* geikielite (MgTiO3) in R-3, -3.6% uniaxial strain along [1-100], other dimensions held: HSE06 hybrid DFT theoretical smallest direct gap 5.392 eV, energy relative to the unstrained cell 15.31 meV/atom, uniaxial stress, positive in tension -13.73 GPa; vs measured: unstrained MgTiO3 (geikielite, R-3): band gap = 3.7 eV